DFT results

[r2SCAN with a full core hole] reduced-density amorphous InGaZnO4 (ρ = 5.24 g cm⁻³), O atom (neighbours Zn at 1.85 Å (which has 3 O), Ga at 1.90 Å (5 O), Ga at 1.95 Å (4 O); 3.53 Å from the defect) at an O vacancy (charge 0; the missing O was bonded to 1 In, 1 Ga and 1 Zn; nearest metals Ga at 1.5 Å, In at 1.9 Å, Zn at 3.0 Å, Zn at 3.4 Å and Zn at 3.7 Å), broadened by 1 eV, energy scale aligned to the experimental peak of ZnO (remark: not checked against measurements; a learned potential made the glass): peak absorption cross section at the oxygen K edge (1st peak out of 3) = 1.10 Mb, maximum cross-section σ_max of O K-edge absorption peak 2 of 3 = 0.76 Mb, O K-edge XANES peak cross-section (peak 3 of 3) = 0.45 Mb